- a-In-Zn-O (cation ratio In:Zn = 5:1), O atom (neighbours In at 2.12 Å (which has 6 O), In at 2.19 Å (5 O), In at 2.27 Å (6 O)), sample 4, generated by quenching, no defect introduced, smeared by 1 eV, energy axis anchored to the peak position measured for ZnO: r²SCAN with half a core hole (remark: such values missed their lab check; a learned potential made the glass) onset energy of the oxygen K-edge NEXAFS spectrum at the 0.25 Mb level 530.52 eV, normalized first moment of the O K-edge XAS spectrum over 528–548 eV 537.84 eV, O K-edge XAS peak position (1st of 2 peaks) 532.6 eV, O K-edge XAS peak position (peak 2 of 2) 538.2 eV
- amorphous InGaZnO<sub>4</sub> with a low mass density of 4.75 g cm⁻³, O atom (neighbours Ga at 1.84 Å (which has 4 O), Ga at 1.96 Å (4 O), In at 2.08 Å (4 O)), sample 6, generated by quenching, no defect introduced, smeared by 1 eV, energy axis anchored to the peak position measured for ZnO: r²SCAN with a full core hole (remark: such values missed their lab check; a learned potential made the glass) onset energy of the oxygen K-edge NEXAFS spectrum at the 0.25 Mb level 532.11 eV, normalized first moment of the O K-edge XAS spectrum over 528–548 eV 538.55 eV, O K-edge XAS peak position (1st of 3 peaks) 533.5 eV, O K-edge XAS peak position (peak 2 of 3) 536.8 eV, photon energy at the 3rd of 3 O K-edge absorption maxima 539.4 eV
- a-In-Ga-O (cation ratio In:Ga = 2:1), O atom (neighbours Ga at 1.84 Å (which has 4 O), In at 2.14 Å (6 O), In at 2.15 Å (5 O)), sample 3, generated by quenching, no defect introduced, smeared by 1 eV, energy axis anchored to the peak position measured for ZnO: LAK with a full core hole on r²SCAN geometries (remark: such values missed their lab check; a learned potential made the glass) onset energy of the oxygen K-edge NEXAFS spectrum at the 0.25 Mb level 532.08 eV, normalized first moment of the O K-edge XAS spectrum over 528–548 eV 538.23 eV, O K-edge XAS peak position (1st of 2 peaks) 534.3 eV, O K-edge XAS peak position (peak 2 of 2) 536.6 eV
- amorphous mixed oxide of indium, gallium and zinc in the atomic proportions 3:2:1, O atom (neighbours In at 2.09 Å (which has 5 O), In at 2.09 Å (5 O), Zn at 2.17 Å (5 O), In at 2.39 Å (7 O)), sample 6, generated by quenching, no defect introduced, smeared by 1 eV, energy axis anchored to the peak position measured for ZnO: r²SCAN with a full core hole (remark: such values missed their lab check; a learned potential made the glass) onset energy of the oxygen K-edge NEXAFS spectrum at the 0.25 Mb level 531.49 eV, normalized first moment of the O K-edge XAS spectrum over 528–548 eV 538.50 eV, O K-edge XAS peak position (1st of 5 peaks) 533.0 eV, O K-edge XAS peak position (peak 2 of 5) 535.7 eV, photon energy at the 3rd of 5 O K-edge absorption maxima 540.0 eV, 4th peak energy in O K-XANES (of 5 peaks) 542.1 eV
- amorphous mixed oxide of indium, gallium and zinc in the atomic proportions 2:3:1, O atom (neighbours Ga at 1.87 Å (which has 4 O), Ga at 1.94 Å (5 O), In at 2.29 Å (6 O)), sample 5, generated by quenching, no defect introduced, smeared by 1 eV, energy axis anchored to the peak position measured for ZnO: r²SCAN with a full core hole (remark: such values missed their lab check; a learned potential made the glass) onset energy of the oxygen K-edge NEXAFS spectrum at the 0.25 Mb level 531.98 eV, normalized first moment of the O K-edge XAS spectrum over 528–548 eV 538.38 eV, O K-edge XAS peak position (1st of 4 peaks) 533.8 eV, O K-edge XAS peak position (peak 2 of 4) 536.9 eV, photon energy at the 3rd of 4 O K-edge absorption maxima 539.3 eV, 4th peak energy in O K-XANES (of 4 peaks) 544.3 eV
- a-In-Zn-O (cation ratio In:Zn = 1:3), O atom (neighbours Zn at 1.92 Å (which has 4 O), Zn at 1.94 Å (4 O), Zn at 1.95 Å (4 O), Zn at 2.19 Å (4 O)), sample 6, generated by quenching, no defect introduced, smeared by 1 eV, energy axis anchored to the peak position measured for ZnO: r²SCAN with a full core hole (remark: such values missed their lab check; a learned potential made the glass) onset energy of the oxygen K-edge NEXAFS spectrum at the 0.25 Mb level 531.90 eV, normalized first moment of the O K-edge XAS spectrum over 528–548 eV 538.64 eV, O K-edge XAS peak position (1st of 4 peaks) 534.7 eV, O K-edge XAS peak position (peak 2 of 4) 536.5 eV, photon energy at the 3rd of 4 O K-edge absorption maxima 539.7 eV, 4th peak energy in O K-XANES (of 4 peaks) 543.8 eV
- amorphous mixed oxide of indium, gallium and zinc in the atomic proportions 1:3:2, O atom (neighbours Ga at 1.85 Å (which has 4 O), Ga at 1.90 Å (4 O), Zn at 1.92 Å (4 O); 2.28 Å from the defect) at an O vacancy (charge 0; the missing O was bonded to 1 In, 1 Ga and 2 Zn; nearest metals In at 1.5 Å, Zn at 1.8 Å, Ga at 2.0 Å, Zn at 2.5 Å and Ga at 3.6 Å), 1 eV broadening applied, energy calibrant: measured ZnO peak: r²SCAN with half a core hole (remark: such values missed their lab check; a learned potential made the glass) onset energy of the oxygen K-edge NEXAFS spectrum at the 0.25 Mb level 532.16 eV, normalized first moment of the O K-edge XAS spectrum over 528–548 eV 538.95 eV, O K-edge XAS peak position (1st of 2 peaks) 536.7 eV, O K-edge XAS peak position (peak 2 of 2) 541.5 eV
- a-Ga-Zn-O (cation ratio Ga:Zn = 2:1), O atom (neighbours Ga at 1.81 Å (which has 4 O), Ga at 1.87 Å (4 O), Ga at 1.92 Å (5 O)), sample 7, generated by quenching, no defect introduced, smeared by 1 eV, energy axis anchored to the peak position measured for ZnO: r²SCAN with a full core hole (remark: such values missed their lab check; a learned potential made the glass) onset energy of the oxygen K-edge NEXAFS spectrum at the 0.25 Mb level 532.77 eV, normalized first moment of the O K-edge XAS spectrum over 528–548 eV 539.25 eV, O K-edge XAS peak position (1st of 4 peaks) 534.9 eV, O K-edge XAS peak position (peak 2 of 4) 537.8 eV, photon energy at the 3rd of 4 O K-edge absorption maxima 540.8 eV, 4th peak energy in O K-XANES (of 4 peaks) 542.9 eV